We ran r2SCAN on YCu6Al6 (Immm) and found that its absorption of a small sphere in water (400 to 700 nm) is 14 μm²/μm³ and its absorption of a small sphere in water (700 to 1350 nm) is 5.0 μm²/μm³.
We ran r2SCAN on Sn<sub>3</sub>Mg<sub>5</sub>K<sub>2</sub> (I4/mmm) and found that its absorption of a small sphere in water (400 to 700 nm) is 8.0 μm²/μm³ and its absorption of a small sphere in water (700 to 1350 nm) is 1.8 μm²/μm³.
We ran r2SCAN on Pt<sub>2</sub>PdTi<sub>2</sub> (P4/mbm) and found that its absorption of a small sphere in water (400 to 700 nm) is 12 μm²/μm³ and its absorption of a small sphere in water (700 to 1350 nm) is 5.1 μm²/μm³.
When Sr2Ag2Al (Fdd2) is calculated with r2SCAN, the absorption of a small sphere in water (400 to 700 nm) is 37 μm²/μm³ and the absorption of a small sphere in water (700 to 1350 nm) is 4.3 μm²/μm³.
When PtPdSr<sub>2</sub>N (P4/mmm) is calculated with r2SCAN, the absorption of a small sphere in water (400 to 700 nm) is 24 μm²/μm³ and the absorption of a small sphere in water (700 to 1350 nm) is 4.2 μm²/μm³.
When PdCa<sub>4</sub>Ge (C2/c) is calculated with r2SCAN, the absorption of a small sphere in water (400 to 700 nm) is 32 μm²/μm³ and the absorption of a small sphere in water (700 to 1350 nm) is 7.7 μm²/μm³.
We ran r2SCAN on ScZrRuGa (P4mm) and found that its absorption of a small sphere in water (400 to 700 nm) is 11 μm²/μm³ and its absorption of a small sphere in water (700 to 1350 nm) is 2.8 μm²/μm³.
When Ni<sub>4</sub>YSb<sub>2</sub> (P4<sub>2</sub>/mnm) is calculated with r2SCAN, the absorption of a small sphere in water (400 to 700 nm) is 20 μm²/μm³ and the absorption of a small sphere in water (700 to 1350 nm) is 6.7 μm²/μm³.
When AuMg<sub>3</sub>N (Pm-3m) is calculated with r2SCAN, the absorption of a small sphere in water (400 to 700 nm) is 36 μm²/μm³ and the absorption of a small sphere in water (700 to 1350 nm) is 5.5 μm²/μm³.
When AlGa<sub>2</sub>Zn<sub>6</sub> (P-1) is calculated with r2SCAN, the absorption of a small sphere in water (400 to 700 nm) is 4.6 μm²/μm³ and the absorption of a small sphere in water (700 to 1350 nm) is 1.1 μm²/μm³.
When In<sub>2</sub>Pd<sub>4</sub>SrBa (P-6m2) is calculated with r2SCAN, the absorption of a small sphere in water (400 to 700 nm) is 31 μm²/μm³ and the absorption of a small sphere in water (700 to 1350 nm) is 7.3 μm²/μm³.
When In<sub>5</sub>YSr<sub>4</sub> (P4/mmm) is calculated with r2SCAN, the absorption of a small sphere in water (400 to 700 nm) is 24 μm²/μm³ and the absorption of a small sphere in water (700 to 1350 nm) is 7.1 μm²/μm³.
When Al<sub>12</sub>AgY<sub>4</sub> (Im-3m) is calculated with r2SCAN, the absorption of a small sphere in water (400 to 700 nm) is 11 μm²/μm³ and the absorption of a small sphere in water (700 to 1350 nm) is 4.2 μm²/μm³.
We ran r2SCAN on ZnIr<sub>5</sub>Sc<sub>2</sub>B<sub>2</sub> (P4/mbm) and found that its absorption of a small sphere in water (400 to 700 nm) is 11 μm²/μm³ and its absorption of a small sphere in water (700 to 1350 nm) is 4.4 μm²/μm³.
We ran r2SCAN on La<sub>2</sub>ON (R-3m) and found that its absorption of a small sphere in water (400 to 700 nm) is 14 μm²/μm³ and its absorption of a small sphere in water (700 to 1350 nm) is 39 μm²/μm³.
When Sn<sub>2</sub>Rh<sub>2</sub>Ca (I4/mmm) is calculated with r2SCAN, the absorption of a small sphere in water (400 to 700 nm) is 19 μm²/μm³ and the absorption of a small sphere in water (700 to 1350 nm) is 6.6 μm²/μm³.
We ran r2SCAN on ZrHfGe (P-62m) and found that its absorption of a small sphere in water (400 to 700 nm) is 16 μm²/μm³ and its absorption of a small sphere in water (700 to 1350 nm) is 3.8 μm²/μm³.
We ran r2SCAN on Al<sub>2</sub>Zn<sub>4</sub>Mg (I4/mmm) and found that its absorption of a small sphere in water (400 to 700 nm) is 5.1 μm²/μm³ and its absorption of a small sphere in water (700 to 1350 nm) is 1.7 μm²/μm³.
We ran r2SCAN+rVV10 on rock-salt YSb (Fm-3m) and found that its absorption of a small sphere in water (400 to 700 nm) is 13 μm²/μm³ and its absorption of a small sphere in water (700 to 1350 nm) is 4.4 μm²/μm³.
We ran r2SCAN on Sc3Ir2Zn3 (P-62m) and found that its absorption of a small sphere in water (400 to 700 nm) is 18 μm²/μm³ and its absorption of a small sphere in water (700 to 1350 nm) is 3.9 μm²/μm³.
We ran r2SCAN on Ir<sub>5</sub>Rh<sub>2</sub>La<sub>2</sub> (R-3m) and found that its absorption of a small sphere in water (400 to 700 nm) is 11 μm²/μm³ and its absorption of a small sphere in water (700 to 1350 nm) is 3.3 μm²/μm³.
When Au<sub>2</sub>ScLa<sub>3</sub> (Ibam) is calculated with r2SCAN, the absorption of a small sphere in water (400 to 700 nm) is 21 μm²/μm³ and the absorption of a small sphere in water (700 to 1350 nm) is 5.1 μm²/μm³.
When AlZnLa (Imma) is calculated with r2SCAN, the absorption of a small sphere in water (400 to 700 nm) is 13 μm²/μm³ and the absorption of a small sphere in water (700 to 1350 nm) is 3.9 μm²/μm³.
When HfSc<sub>5</sub>N<sub>6</sub> (C2/m) is calculated with r2SCAN, the absorption of a small sphere in water (400 to 700 nm) is 3.1 μm²/μm³ and the absorption of a small sphere in water (700 to 1350 nm) is 26 μm²/μm³.